Calculated properties

Q: What does r2SCAN give for VFeRhGa in F-43m?
A: The shear modulus of elasticity is 76.9 GPa, the Young's modulus is 204 GPa, the Poisson's ratio (μ) is 0.33, the density ρ is 8.95 g/cm3, the bulk modulus under hydrostatic loading is 196 GPa and the universal anisotropy is 1.3.

Q: What does r2SCAN give for LaMg4Ag in Pmma?
A: The shear modulus of elasticity is 23.1 GPa, the Young's modulus is 59.2 GPa, the Poisson's ratio (μ) is 0.28, the density ρ is 3.84 g/cm3, the bulk modulus under hydrostatic loading is 45.5 GPa and the universal anisotropy is 1.9.

Task: estimate the r²SCAN+U result for K3MnO3 in P21/c.
Answer: shear modulus of elasticity 18.9 GPa, Young's modulus 49.4 GPa, Poisson's ratio (μ) 0.31, density ρ 2.89 g/cm3, bulk modulus under hydrostatic loading 42.1 GPa and universal anisotropy 0.64

Q: What does r2SCAN give for MgIrPdZn in Pmmm, no. 47?
A: The shear modulus of elasticity is 74.4 GPa, the Young's modulus is 194 GPa, the Poisson's ratio (μ) is 0.30, the density ρ is 11.3 g/cm3, the bulk modulus under hydrostatic loading is 163 GPa and the universal anisotropy is 0.59.

Task: estimate the r2SCAN result for Ba<sub>3</sub>Er<sub>4</sub>O<sub>9</sub> in R32, no. 155.
Answer: shear modulus of elasticity 55.7 GPa, Young's modulus 144 GPa, Poisson's ratio (μ) 0.29, density ρ 7.68 g/cm3, bulk modulus under hydrostatic loading 117 GPa and universal anisotropy 0.35

Task: estimate the r2SCAN result for BaMg2Ir2 in I4/mmm.
Answer: shear modulus of elasticity 35.4 GPa, Young's modulus 91.8 GPa, Poisson's ratio (μ) 0.30, density ρ 8.56 g/cm3, bulk modulus under hydrostatic loading 74.2 GPa and universal anisotropy 0.18

Task: estimate the r2SCAN result for BaCu<sub>2</sub>Se<sub>2</sub> in I4/mmm, no. 139.
Answer: shear modulus of elasticity 22.3 GPa, Young's modulus 59.8 GPa, Poisson's ratio (μ) 0.34, density ρ 6.52 g/cm3, bulk modulus under hydrostatic loading 61.7 GPa and universal anisotropy 1.1

Q: What does r2SCAN give for Zr4InSnN2 in P-6m2?
A: The shear modulus of elasticity is 81.7 GPa, the Young's modulus is 206 GPa, the Poisson's ratio (μ) is 0.26, the density ρ is 7.48 g/cm3, the bulk modulus under hydrostatic loading is 145 GPa and the universal anisotropy is 0.10.